Task: estimate the LDA result for C3NbZr2 in P-3m1, trigonal.
Answer: density of states at the Fermi energy 0.293 states/eV per atom

Q: What does SevenNet-0 (machine-learned potential) give for TaNbN2 in P-62m?
A: The E_form is -1.01 eV per atom.

Task: estimate the r2SCAN result for Al4CuRh in P4/mmm, tetragonal.
Answer: a 4.254 Å, c 5.447 Å, density 4.623 g/cm3, mean NN distance 2.525 Å, shortest Rh–neighbor distance in the first coordination shell 2.525 Å and first-shell Rh bond distance (max.) 2.723 Å

Q: What does PET-MAD-S 1.6 (machine-learned potential) give for silicon-XII?
A: The G_Hill is 64.12 GPa, the Hill Young's modulus E_H is 152.3 GPa, the stiffness matrix element C11 is 181.3 GPa, the stiffness matrix element C12 is 39.51 GPa, the stiffness matrix element C13 is 38.58 GPa and the stiffness matrix element C33 is 140.7 GPa.
Experimentally, Si (Fd-3m) has a shear modulus of 64 GPa (300 K) and a Young's modulus of 169 GPa (single crystal, bulk crystal).

Q: What does PBE give for Na12In2CuAgO8 in Amm2?
A: The E_form is -1.05 eV per atom.

Q: What does PBEsol give for Ga2GeMgN4 in Pmm2, orthorhombic?
A: The G_Hill is 89.35 GPa and the Hill Young's modulus E_H is 227.0 GPa.

Q: What does MACE-MPA-0 (machine-learned potential) give for Ga2N5Sc2Y in R3m, rhombohedral?
A: The wavenumber of the lowest-lying optical phonon at the Brillouin zone centre (negative if imaginary) is -134.3 cm^-1.

Q: What does PBE give for CoAgCuPd in P3m1 (+1.6% biaxial strain in the (0001) plane)?
A: The density of electronic states g(E) within roughly 0.4 eV on either side of the Fermi level is 0.793 states/eV per atom, the spin polarization near the Fermi level is -59.99 % and the largest atomic spin magnetic moment is 1.846 μB.